Computed values

Crystal & Symmetry & Method & Remark & Lowest direct band-to-band transition energy minus band gap in DD-r2SCANH [eV] \\
\hline
orthorhombic HgTe$_4$Zn$_3$ & Pmn2$_1$, no. 31 & DD-r2SCANH with spin-orbit coupling & - & 0.00 \\
double perovskite strontium aluminum tantalate & - & DD-r2SCANH with spin-orbit coupling & - & 0.00 \\
tetragonal AlBeLiS$_4$Zn & I$\bar{4}$, no. 82 & DD-r2SCANH with spin-orbit coupling & - & 0.00 \\
rhombohedral NbRbSe$_2$ & R3m, no. 160 & DD-r2SCANH with spin-orbit coupling & - & 0.19 \\
monoclinic Al$_3$Be$_2$Li$_3$Mg$_2$S$_{10}$ & P2$_1$, no. 4 & DD-r2SCANH & - & 0.06 \\
monoclinic I$_4$MgSn & P2$_1$/m, no. 11 & DD-r2SCANH with spin-orbit coupling & - & 0.12 \\
tetragonal CdCu$_2$O$_4$ & I4$_1$/a, no. 88 & DD-r2SCANH with spin-orbit coupling & - & 0.00 \\
monoclinic F$_4$O$_4$TeZn$_3$ & P2/c, no. 13 & DD-r2SCANH with spin-orbit coupling & - & 0.00 \\
Bi4Si3O12 & I-43d & DD-r2SCANH with spin-orbit coupling & - & 0.07 \\
tetragonal Be$_2$CdHgSe$_4$ & I$\bar{4}$, no. 82 & DD-r2SCANH with spin-orbit coupling & - & 0.00 \\
Dy$_{2}$O$_{2}$CN$_{2}$ & P$\bar{3}$m1, No. 164 & DD-r2SCANH & 4f levels left out & 0.00 \\
Ag2RbAsS4 & #121 & DD-r2SCANH with spin-orbit coupling & - & 0.42 \\
Li8Ba3Ca3Si4N12 & C2/m & DD-r2SCANH with spin-orbit coupling & - & 0.02 \\
rhombohedral Ca$_5$S$_4$Te & R$\bar{3}$m, no. 166 & DD-r2SCANH with spin-orbit coupling & - & 1.18 \\
double perovskite calcium magnesium tungstate & - & DD-r2SCANH with spin-orbit coupling & - & 0.05 \\
orthorhombic BaCaH$_8$Rb$_4$ & Pmna, no. 53 & DD-r2SCANH with spin-orbit coupling & - & 0.00 \\
cubic O$_7$Pb$_2$Y$_2$ & Fd$\bar{3}$m, no. 227 & DD-r2SCANH with spin-orbit coupling & - & 0.00 \\
ZnAl2GeAs4 & I-42m & DD-r2SCANH with spin-orbit coupling & - & 0.19 \\
rhombohedral AlGeS & R$\bar{3}$m, no. 166 & DD-r2SCANH with spin-orbit coupling & - & 0.28 \\
rhombohedral Ge$_3$MgSe$_6$ & R3, no. 146 & DD-r2SCANH with spin-orbit coupling & - & 0.35 \\
triclinic As$_6$O$_{25}$Si$_5$ & P$\bar{1}$, no. 2 & DD-r2SCANH with spin-orbit coupling & - & 0.00 \\
orthorhombic STeW & Cmc2$_1$, no. 36 & DD-r2SCANH with spin-orbit coupling & - & 0.31 \\
monoclinic B$_3$O$_9$SbZn$_2$ & C2/c, no. 15 & DD-r2SCANH with spin-orbit coupling & - & 0.12 \\
calcite-type InBO3 & R-3c & DD-r2SCANH with spin-orbit coupling & - & 0.50 \\
orthorhombic Al$_4$As$_5$InTeZn & Pmc2$_1$, no. 26 & DD-r2SCANH with spin-orbit coupling & - & 0.00 \\
Li3BiMg2O6 & Fddd & DD-r2SCANH with spin-orbit coupling & - & 0.00 \\
trigonal gallium monotelluride & P$\bar{3}$m1, no. 164 & DD-r2SCANH with spin-orbit coupling & - & 0.19 \\
CdSiP2 & I-42d & DD-r2SCANH with spin-orbit coupling & - & 0.00 \\
monoclinic Ag$_2$HgS$_2$Se$_2$Si & C2, no. 5 & DD-r2SCANH with spin-orbit coupling & - & 0.14 \\
tetragonal HgP$_4$Sn$_2$Zn & I$\bar{4}$2m, no. 121 & DD-r2SCANH with spin-orbit coupling & - & 0.00 \\
hexagonal CdO$_2$Tl$_2$ & P6$_3$mc, no. 186 & DD-r2SCANH with spin-orbit coupling & - & 0.83 \\
tetragonal CdS$_4$Zn$_3$ & I$\bar{4}$2m, no. 121 & DD-r2SCANH with spin-orbit coupling & - & 0.00 \\